amorphous Ga2O3, reaction Ga-O + HBr → Ga-Br + H-O of one molecule with one Ga-O bond, at one 2.01 Å bond picked as typical, with the attacked Ga bonded to 6 O, and the leaving O to 3 Ga at angles of 107° and 131° to the bond, before the molecule comes by r²SCAN+rVV10 (remark: a learned potential made the glass) -> net atomic charge on the attacked Ga (Bader) 2.02 e, partial charge (Bader) on the leaving O -1.30 e